Computed values

At the r²SCAN+rVV10 level, a surface Ti atom (bonded to 6 N; 2.3 Å below the surface's top heavy atom; one of 12 alike) of bare TiN(111), ending in Ti shows a minimum bond distance r_min(Ti–N) of 2.11 angstrom and a largest bonded Ti–N distance of 2.12 angstrom.
At the r²SCAN+rVV10 level, a Ti atom (bonded to 4 N) of gaseous tetrakis(diethylamido)titanium (Ti(NEt2)4) (single molecule in vacuum) shows a minimum bond distance r_min(Ti–N) of 1.91 angstrom and a largest bonded Ti–N distance of 1.92 angstrom.
At the r²SCAN+rVV10 level, a Ti atom (in C4H14N3Ti; bonded to 3 N, and to N of the surface) of the adsorbed product of the step N-Ti(NMe2)3* + NH3 → N-Ti(NH2)(NMe2)2* + HNMe2 (earlier: Ti(NMe2)4 binds at N-H and loses NMe2 as HNMe2) on β-Si₃N₄(0001) slab terminated by 6.0 NH₂ and 6.0 NH per square nanometer of surface (θ = 0.67 nm⁻²) (remark: the product may have lower forms) shows a minimum bond distance r_min(Ti–N) of 1.89 angstrom, a largest bonded Ti–N distance of 1.92 angstrom, a titanium–nitrogen bond distance to the surface of 1.93 angstrom and a vertical offset Δz from the highest non-H atom of the pre-adsorption surface of 1.9 angstrom.